Simulation summary

r2SCAN with spin–orbit coupling gives holes in Ca2Ge3O8 in C2/m a S at carrier concentration 1e+18 cm⁻³ and T = 600 K of 827 uV/K, a S at carrier concentration 1e+19 cm⁻³ and T = 600 K of 628 uV/K, a S at carrier concentration 1e+20 cm⁻³ and T = 600 K of 430 uV/K and a S at carrier concentration 1e+21 cm⁻³ and T = 600 K of 230 uV/K.
DFT (r2SCAN) predicts that CaSn2O5 in Cmcm, orthorhombic has a static dielectric constant ε0 of 9.4.